single CO molecule on suspended graphene with a one-ring hexavacancy whose 6 edge carbons are substituted by nitrogen / r²SCAN+rVV10 (remark: r2SCAN+rVV10 missed its lab check on the few such cases measured) / energy relative to the free gas (at the transition state for passing through): 0.177 eV / adsorption energy (in its physisorption well, negative if bound): -0.210 eV / barrier to pass through the sheet from its physisorption well: 0.39 eV
single Ne atom on a freestanding 1H-WS2 monolayer with one S vacancy in the top surface / rev-vdW-DF2 on r²SCAN+rVV10 geometries (remark: r2SCAN+rVV10 missed its lab check on the few such cases measured; partly strain, at r2SCAN+rVV10's lattice constant) / energy relative to the free gas (at the transition state for passing through): 9.06 eV / barrier to pass through the sheet from its physisorption well on the upper side: 9.12 eV
free-standing h-BN monolayer with one NO molecule on it and a four-atom pore (one N and its three neighbours removed) whose 6 edge atoms are replaced by O / RPBE-D3(0) on r²SCAN+rVV10 geometries (remark: r2SCAN+rVV10 missed its lab check on the few such cases measured; partly strain, at r2SCAN+rVV10's lattice constant) / energy relative to the free gas (at the transition state for passing through): 0.79 eV
one Ne atom on free-standing monolayer h-BN with a four-atom hole (one N and its three neighbours) whose 6 rim atoms each carry one H / HSE06-D3(BJ) on r²SCAN+rVV10 geometries (remark: r2SCAN+rVV10 missed its lab check on the few such cases measured; partly strain, at r2SCAN+rVV10's lattice constant) / energy relative to the free gas (at the transition state for passing through): 0.57 eV / barrier to pass through the sheet from its physisorption well: 0.61 eV
one Ne atom on free-standing pristine monolayer 1T-HfS2 / RPBE-D3(0) on r²SCAN+rVV10 geometries (remark: r2SCAN+rVV10 missed its lab check on the few such cases measured; bonds of the sheet break open; may not be converged; partly strain, at r2SCAN+rVV10's lattice constant) / energy relative to the free gas (at the transition state for passing through): 4.26 eV / barrier to pass through the sheet from its physisorption well: 4.30 eV
CO/SiO2 (single molecule on a pristine free-standing hexagonal bilayer) / HSE06-D3(BJ) on r²SCAN+rVV10 geometries (remark: r2SCAN+rVV10 missed its lab check on the few such cases measured; partly strain, at r2SCAN+rVV10's lattice constant) / energy relative to the free gas (at the transition state for passing through): 0.80 eV / barrier to pass through the sheet from its physisorption well: 0.94 eV / barrier from its well within the opening to the highest point of its way through: 0.69 eV
one He atom on free-standing pristine monolayer 1T-HfS2 / RPBE-D3(0) on r²SCAN+rVV10 geometries (remark: r2SCAN+rVV10 missed its lab check on the few such cases measured; bonds of the sheet break open; partly strain, at r2SCAN+rVV10's lattice constant) / energy relative to the free gas (at the transition state for passing through): 3.42 eV / barrier to pass through the sheet from its physisorption well: 3.45 eV
one H2O molecule on free-standing monolayer 1H-WSe2 with two Se vacancies, one in each face and as close as they can be / r²SCAN+rVV10 (remark: r2SCAN+rVV10 missed its lab check on the few such cases measured; one such state, which may not be the lowest) / energy relative to the free gas (dissociated and chemisorbed): -2.26 eV
one Ar atom on free-standing monolayer h-BN with a divacancy / HSE06-D3(BJ) on r²SCAN+rVV10 geometries (remark: r2SCAN+rVV10 missed its lab check on the few such cases measured; bonds of the sheet break open; partly strain, at r2SCAN+rVV10's lattice constant) / energy relative to the free gas (at the transition state for passing through): 2.73 eV / barrier to pass through the sheet from its physisorption well: 2.82 eV
one Kr atom on free-standing monolayer h-BN with a triangular nine-atom hole (six B and three N) whose 9 rim atoms each carry one H / rev-vdW-DF2 on r²SCAN+rVV10 geometries (remark: r2SCAN+rVV10 missed its lab check on the few such cases measured; partly strain, at r2SCAN+rVV10's lattice constant) / energy relative to the free gas (at the transition state for passing through): 0.168 eV / barrier to pass through the sheet from its physisorption well: 0.32 eV
one He atom on free-standing monolayer 1H-MoS2 with one Mo vacancy / rev-vdW-DF2 on r²SCAN+rVV10 geometries (remark: r2SCAN+rVV10 missed its lab check on the few such cases measured; partly strain, at r2SCAN+rVV10's lattice constant) / energy relative to the free gas (at the transition state for passing through): 1.37 eV / barrier to pass through the sheet from its physisorption well: 1.38 eV / barrier from its well within the opening to the highest point of its way through: 0.64 eV
one Ne atom on free-standing monolayer 1H-WSe2 with two Se vacancies, one in each face and as close as they can be / r²SCAN+rVV10 (remark: r2SCAN+rVV10 missed its lab check on the few such cases measured; bonds of the sheet break open; new bonds form within the sheet) / energy relative to the free gas (at the transition state for passing through): 4.75 eV / barrier to pass through the sheet from its physisorption well: 4.84 eV